First-principles data

Formula & Space group & Case & Theory & Result \\
\hline
Hg$_{5}$SeTe$_{4}$ & I4/mmm, tetragonal & in the unit cell of Pb$_{5}$SeTe$_{4}$ & DFT-r2SCAN & DOS near E$_{F}$ (about ±0.2 eV) 0.729 states/eV per atom \\
BiCs$_{2}$F$_{6}$In & Fm$\bar{3}$m, cubic & - & MACE-MPA-0 (machine-learned potential) & volume 24.2 A^3/atom \\